Rh3CuAl4 [Pmmm], neutral Al-on-Rh antisite (site 1 of 2), 32-atom cell, from the pure elements | BEEF-vdW | formation enthalpy: 2.41 eV
Sr2Au2Al [C2/m], v_Al^{0}, 30-atom host supercell, chemical potentials taken from the elemental phases | vdW-DF-cx (remark: doubtful: it includes the strain energy of another functional's geometry) | formation enthalpy: 1.28 eV
NbMnAu2 [P4/mmm], neutral H interstitial, 32-atom cell, from the pure elements | SevenNet-l3i5 (machine-learned potential) | formation enthalpy: -0.56 eV
Ba3ScNb2O9 [P-3m1], v_Ba^{0} (site 1 of 2), 30-atom host supercell, chemical potentials taken from the elemental phases | GGA-PBEsol | formation enthalpy: 3.78 eV
Ga2AlAsSb2 [Pm], neutral Ga vacancy (site 4 of 4), 24-atom cell, from the pure elements | r²SCAN (remark: doubtful) | formation enthalpy: 2.64 eV
Ti3IrCo2 [P4/mmm], neutral Ti vacancy (8-fold site), 24-atom cell, from the pure elements | PET-OMat-S (machine-learned potential) (remark: doubtful: a label or description may not fit the structure that was computed) | formation enthalpy: 2.47 eV
B4P2AsSb [P-4m2], v_P^{0}, 32-atom host supercell, chemical potentials taken from the elemental phases | PET-OMat-S (machine-learned potential) (remark: doubtful: the cell, or its vacuum, may be too small for this result) | formation enthalpy: 4.43 eV
Nb2V3Fe [P6_3/mmc], Fe_Nb^{0}, 36-atom host supercell, chemical potentials taken from the elemental phases | GGA-PBEsol | formation enthalpy: 1.25 eV
Al7As6Sb [R3m], v_Al^{0} (site 2 of 7), 42-atom host supercell, chemical potentials taken from the elemental phases | AM05 (remark: doubtful: it includes the strain energy of another functional's geometry) | formation enthalpy: 2.42 eV
BiSb5Te9 [P3m1], v_Te^{0} (site 9 of 9), 45-atom host supercell, chemical potentials taken from the elemental phases | rVV10 | formation enthalpy: 1.60 eV
TiNb12Al3 [Pmmm], neutral Al-on-Nb antisite (site 4 of 5), 32-atom cell, from the pure elements | vdW-DF3-opt2 (remark: doubtful: it includes the strain energy of another functional's geometry) | formation enthalpy: -0.11 eV
Ga6AlAs7 [C2], F_i^{0}, 56-atom host supercell, chemical potentials taken from the elemental phases | SevenNet-0+D3(BJ) (machine-learned potential) | formation enthalpy: -2.14 eV
CrOF3 [P4_1], v_F^{0} (site 2 of 3), 40-atom host supercell, chemical potentials taken from the elemental phases | HSE | formation enthalpy: 2.39 eV
Ta2MoAlN2 [P4/nmm], Mo_Ta^{0} (site 1 of 2), 48-atom host supercell, chemical potentials taken from the elemental phases | PET-MAD-S 1.6 (machine-learned potential) | formation enthalpy: 1.51 eV
ordered HfTa0.5Nb0.5C2 [I4/mmm], v_Hf^{0}, 32-atom host supercell, chemical potentials taken from the elemental phases | mBEEF (remark: doubtful: it includes the strain energy of another functional's geometry) | formation enthalpy: 6.86 eV
ordered PtS0.25Se1.25Te0.5 [P1], Pt_Se^{0} (site 3 of 5), 24-atom host supercell, chemical potentials taken from the elemental phases | PET-MAD-S 1.6 (machine-learned potential) (remark: doubtful: it includes the strain energy of another functional's geometry) | formation enthalpy: 1.61 eV
Ti3MoRuCo [P4mm], Co_Ru^{0}, 24-atom host supercell, chemical potentials taken from the elemental phases | rMS-RPBEl (remark: doubtful: it includes the strain energy of another functional's geometry) | formation enthalpy: 0.79 eV
AlNbO4 [F-43m], neutral Al-on-Nb antisite, 24-atom cell, from the pure elements | r²SCAN | formation enthalpy: 5.53 eV
ordered Ge0.6Si0.4 [I-4m2], Ge_Si^{0} (site 1 of 2), 30-atom simulation cell, Si-rich chemical potentials | GGA-PBEsol | formation enthalpy: -0.05 eV
Ge3Si5C6 [Cm], neutral Si-on-Ge antisite (next to 2 C), 42-atom cell, from the pure elements | GGA-PBEsol | formation enthalpy: -0.52 eV
SrPd2Au4 [I4/mmm], v_Sr^{0}, 28-atom host supercell, chemical potentials taken from the elemental phases | HSE (remark: doubtful: it includes the strain energy of another functional's geometry) | formation enthalpy: 3.73 eV
In3AlN3P [P3m1], v_P^{0}, 32-atom host supercell, chemical potentials taken from the elemental phases | MACE-MPA-0 (machine-learned potential) | formation enthalpy: -0.19 eV
FrRb2Ag3As2 [R-3m], neutral Rb vacancy, 32-atom cell, from the pure elements | HSE (remark: doubtful: it includes the strain energy of another functional's geometry) | formation enthalpy: 2.14 eV
Zn7S5Te2 [Cm], v_Zn^{0} (site 3 of 7), 28-atom host supercell, chemical potentials taken from the elemental phases | optB88-vdW (remark: doubtful: it includes the strain energy of another functional's geometry) | formation enthalpy: 2.76 eV
Zr6MnSi2 [P31m], Mn_i^{0}, 27-atom host supercell, chemical potentials taken from the elemental phases | SevenNet-l3i5 (machine-learned potential) | formation enthalpy: 1.00 eV
LaZrGe [P4/nmm], neutral Zr vacancy, 24-atom cell, from the pure elements | PET-MAD-S 1.6 (machine-learned potential) | formation enthalpy: 1.79 eV
KAuCdSe2 [P-1], neutral Au interstitial, 30-atom cell, from the pure elements | HSE (remark: doubtful: it includes the strain energy of another functional's geometry) | formation enthalpy: 2.10 eV
Cd7HgSe7Te [Cm], neutral Cd vacancy (site 2 of 7), 32-atom cell, from the pure elements | r2SCAN+SOC (remark: doubtful: it includes the strain energy of another functional's geometry) | formation enthalpy: 3.54 eV
ordered K0.4Li0.6Br [C2/m], v_Br^{0} (site 2 of 3), 30-atom host supercell, chemical potentials taken from the elemental phases | SevenNet-l3i5 (machine-learned potential) | formation enthalpy: 2.81 eV
MgZn5S5Se [P3m1], v_S^{0} (site 3 of 5), 36-atom host supercell, chemical potentials taken from the elemental phases | MACE-MPA-0 (machine-learned potential) | formation enthalpy: 3.90 eV
Ga2NP [P-4m2], v_P^{0}, 32-atom host supercell, chemical potentials taken from the elemental phases | HSE (remark: doubtful: it includes the strain energy of another functional's geometry) | formation enthalpy: 2.78 eV
RhPtPdSn [Pmmm], v_Sn^{0}, 32-atom host supercell, chemical potentials taken from the elemental phases | r2SCAN+SOC | formation enthalpy: 3.51 eV